compound & space group & system & method & calculated smallest direct gap [eV] & measured \\
\hline
B20 OsSi & - & - & PBE0@PBE & 1.742 & band gap 0.34 eV (direct) \\
PbH$_{2}$ & Pnma & - & HSE06@PBE & 1.594 & - \\
MgSc$_{6}$HfO$_{12}$ & C2 & -1.5% biaxial strain in the (001) plane & PBE & 4.022 & - \\
Cd2ZnTe3 & I-4m2 & at 2 GPa & HSE06@PBE & 1.776 & - \\
ordered SnS$_{0.5}$Se$_{0.5}$ & Pmm2 & - & PBE & 0.359 & - \\
ordered InP$_{0.2}$As$_{0.8}$ & I$\bar{4}$m2 & - & HSE06 & 0.532 & - \\
Cd$_{3}$SeTe$_{2}$ & Imm2 & at 8 GPa & r2SCAN & 1.443 & - \\
Ca$_{2}$PH & P$\bar{6}$m2 & at 6 GPa & PBEsol & 1.716 & - \\
Mg$_{3}$S$_{2}$Se & P$\bar{3}$m1 & +1% biaxial strain in the (11-20) plane & GW (G0W0@PBE) & 4.085 & - \\
ordered Ga$_{0.875}$Al$_{0.125}$As & P$\bar{4}$m2 & - & PBEsol & 0.576 & - \\
ordered MgSe$_{0.5}$S$_{0.5}$ & P4/mmm & - & PBE0 & 3.930 & - \\
mullite-type Bi$_{2}$Al$_{4}$O$_{9}$ & - & -1% biaxial strain in the (001) plane & PBEsol & 2.623 & - \\